Calculated properties

Compound, Space group, Method, Remark, Electronic density of states near the Fermi level (within about 0.2 eV) [states/eV per atom]
YSiGe, P6_3/mmc, AM05, doubtful, 0.497
Hf2ScN, P6_3/mmc, PBEsol, -, 1.046